First-principles data

Task: estimate the DD-PBE0 on HSE06 geometries result for the In_Ge–V_Ge complex in diamond-cubic germanium (at the measured lattice, charge -2, spin 1/2, about C2h symmetry, nucleus: Ge with 4 Ge at 2.44 to 2.46 Å, 2.46 Å from the atom with the most spin, mean of 4 alike) (remark: probably depends on the cell's size; sensitive to the k-mesh; rough, as it's sensitive to the k-mesh; the isotropic part lacks core polarization).
Answer: isotropic ⁷³Ge hyperfine coupling a -1.99 MHz and axial ⁷³Ge hyperfine coupling b (A∥ = a + 2b) -1.33 MHz

Q: What does DFT-HSE06 give for Tc_Ge in rutile germanium dioxide in P4_2/mnm (charge +1, spin 1, about C2h symmetry, nucleus: Ge with 6 O at 1.87 to 1.95 Å, 3.48 Å from the atom with the most spin, mean of 2 alike) (remark: the ground state is unsure; the isotropic part lacks core polarization)?
A: The isotropic ⁷³Ge hyperfine coupling a is -2.45 MHz and the axial ⁷³Ge hyperfine coupling b (A∥ = a + 2b) is -0.20 MHz.